Calculated properties

gaseous MgH(NMe2)⁺, doublet, cation of: (dimethylamido)hydridomagnesium / ωB97X-D3(BJ) / Mg–H distance (center to ligand): 1.659 Å / internuclear separation R(Mg–N): 2.067 Å / angle H-Mg-N: 180 degrees
gaseous MgH(OMe)⁺, doublet, cation of: hydrido(methoxo)magnesium / ωB97X-D3(BJ) / Mg–H distance (center to ligand): 1.653 Å / internuclear separation R(Mg–O): 1.983 Å / angle H-Mg-O: 179 degrees